Computed values

## CsRbAg2ZrTe4 (#3), neutral silver-on-zirconium antisite defect, 36-atom supercell, elemental reference states
r2SCAN+rVV10 results
defect formation energy: 4.92 eV

## MnPdP (#129), neutral phosphorus vacancy, 24-atom supercell, elemental reference states
HSE06 results
remark: doubtful: it includes the strain energy of another functional's geometry
defect formation energy: 1.06 eV

## Y6Si2AsTe3 (#2), neutral tellurium vacancy (site 2 of 2), 36-atom supercell, elemental reference states
r2SCAN results
defect formation energy: 4.25 eV

## ordered Ta1.5Nb0.5CN (#187), neutral carbon vacancy, 32-atom supercell, elemental reference states
HSE06 results
remark: doubtful: it includes the strain energy of another functional's geometry
defect formation energy: 1.27 eV

## Sc2IrCo (#225), neutral scandium vacancy, 32-atom supercell, elemental reference states
PET-OMat-S (machine-learned potential) results
defect formation energy: 3.87 eV

## Hf5MoSi4 (#83), neutral interstitial molybdenum, 30-atom supercell, elemental reference states
PBEsol results
defect formation energy: 4.30 eV

## Pd2Au3In (#70), neutral interstitial gold, 36-atom supercell, elemental reference states
r2SCAN results
defect formation energy: 3.46 eV

## ordered Cd0.25Zn0.75S0.25Te0.75 (#6), neutral sulfur-on-tellurium antisite defect (site 1 of 3), 32-atom supercell, elemental reference states
LDA results
remark: doubtful: it includes the strain energy of another functional's geometry
defect formation energy: -0.61 eV

## ordered Si0.5Ge0.125Sn0.375 (#156), neutral germanium-on-silicon antisite defect (site 3 of 4), 32-atom supercell, elemental reference states
revTPSS results
remark: doubtful: it includes the strain energy of another functional's geometry
defect formation energy: -0.13 eV

## MgScAu4Al2 (R-3m), neutral Au vacancy (next to 4 Al, 6 Au, 1 Mg and 3 Sc), 32-atom cell, from the pure elements
PET-OMat-S (machine-learned potential) results
defect formation energy: 0.97 eV

## TiNbMo6 (#38), neutral titanium-on-niobium antisite defect, 32-atom supercell, elemental reference states
OFR2 results
remark: doubtful: it includes the strain energy of another functional's geometry
defect formation energy: -0.01 eV

## Rb2As3 (Fmmm), neutral Rb vacancy (10-fold site), 30-atom cell, As-rich
MACE-MPA-0 (machine-learned potential) results
defect formation energy: 0.45 eV